DFT results

Cl-decorated V_N near the interface between Si3N4 and the polar Al0.25Ga0.75N surfaces, amorphous Si3N4 on Al0.25Ga0.75N(0001) (metal polarity), interface 1, 1.2 Å into the Si3N4 / DFT-r2SCAN (remark: one site in one model; not checked against measurements) / binding energy Eb referenced to an isolated Cl atom, positive for a bound state, with the defect charge unchanged at +2: 4.11 eV / binding energy Eb referenced to an isolated Cl atom, positive for a bound state, with the defect charge unchanged at +1: 1.38 eV / Eb vs. free Cl atom (EF = EV of Al0.25Ga0.75N, positive when bound): 3.43 eV / energy cost of removing the bound Cl as a free atom with EF at mid-gap of Al0.25Ga0.75N: 2.81 eV
O vacancy near the Al2O3-on-Si(001) interface after Cl addition to the defect, d = 0.2 Å from interface 1 (upper Si(001)/a-Al2O3 interface) into amorphous Al2O3 / DFT-r2SCAN (remark: one site in one model; not checked against measurements) / binding energy Eb referenced to an isolated Cl atom, positive for a bound state, with the defect charge unchanged at 0: 1.21 eV / chlorine binding energy referenced to the free atom for a Fermi level at the silicon valence band edge (positive when bound): 2.16 eV / Cl detachment energy to a free atom (electron chemical potential at Si midgap, positive if bound): 1.78 eV / Eb vs. free Cl atom (EF = EC of Si, positive if bound): 1.40 eV